First-principles data

r2SCAN run on CrAlCl6 (space group R-3) finished: formation energy from the elements = -1.52 eV atom⁻¹
SevenNet-l3i5 (machine-learned potential) run on LiSr2NSe (space group P4/mmm) finished: formation energy from the elements = -1.09 eV atom⁻¹
rev-vdW-DF2 run on BaPdInAl (space group R3m) finished: formation energy from the elements = -0.50 eV atom⁻¹
LAK run on Sc2O2S (space group P-3m1) (remark: doubtful: it includes the strain energy of another functional's geometry) finished: formation energy from the elements = -3.35 eV atom⁻¹; vs experiment: Sc2O2S (hexagonal, P63/mmc): formation enthalpy -1828 kJ/mol (298 K)